Computed values

PBEsol run on PtCrSb₂(10-10) surface [P-3m1, trigonal], t_film = 14.3 Å finished: N(E) within ~0.2 eV of E_F = 0.491 states/eV per atom, spin polarization ratio near the Fermi energy = 15.22 %, max. atomic spin moment m_s = 2.985 Bohr magnetons
PBEsol run on ordered TiGa₀.₅Al₀.₅(110) surface [Pmmm, orthorhombic], t_film = 9.2 Å finished: N(E) within ~0.2 eV of E_F = 1.108 states/eV per atom